1. β-Si3N4, Mg_Si, charge-state-specific ground-state geometry: DFT (r2SCAN) (remark: the supercell may bias an open shell's anisotropy; not checked against measurements) algebraically smallest eigenvalue of P_ij, the elastic dipole tensor, in the -1 charge state with E_F at the valence-band edge (positive if the crystal expands) 12.4 eV, P_2 (principal elastic dipole components ordered P_1 ≤ P_2 ≤ P_3, positive = expansive), q = -1, E_F = E_VBM 15.0 eV, largest elastic dipole eigenvalue at charge -1, Fermi energy at the valence-band maximum (positive if the lattice expands) 19.7 eV
2. monoclinic HfO2, H_i–F_i, charge-state-specific ground-state geometry: DD-r2SCAN (remark: the supercell may bias an open shell's anisotropy; not checked against measurements) algebraically smallest eigenvalue of P_ij, the elastic dipole tensor, in the +1 charge state with E_F at the valence-band edge (positive if the crystal expands) -1.0 eV, P_2 (principal elastic dipole components ordered P_1 ≤ P_2 ≤ P_3, positive = expansive), q = +1, E_F = E_VBM 3.2 eV, largest elastic dipole eigenvalue at charge +1, Fermi energy at the valence-band maximum (positive if the lattice expands) 9.5 eV
3. wurtzite AlN, Sb_N, charge-state-specific ground-state geometry: hybrid DFT (HSE06) (remark: not checked against measurements) algebraically smallest eigenvalue of P_ij, the elastic dipole tensor, in the +1 charge state with E_F at the valence-band edge (positive if the crystal expands) 28.0 eV, P_2 (principal elastic dipole components ordered P_1 ≤ P_2 ≤ P_3, positive = expansive), q = +1, E_F = E_VBM 30.4 eV, largest elastic dipole eigenvalue at charge +1, Fermi energy at the valence-band maximum (positive if the lattice expands) 30.4 eV
4. c-Si, Cu_i–Al_Si, charge-state-specific ground-state geometry: DD-r2SCAN minimum principal component of the elastic dipole tensor for q = 0 (positive = expansive) 5.1 eV, middle principal value of the elastic dipole tensor P_ij at q = 0 (positive = expands the crystal) 5.1 eV, largest principal value of the elastic dipole tensor in charge state 0 (positive for lattice expansion) 7.8 eV